Formula  Space group  Case  Method  Lattice constant a [Å]  Lattice constant c [Å]  Mean distance from the doped site to its 8 nearest neighbours [Å]  Change in volume per atom [%]
tetragonal Al5CoTa  P4/mmm  Cu_Co, 1/4 substitution  r2SCAN  4.056  6.503  2.451  0.926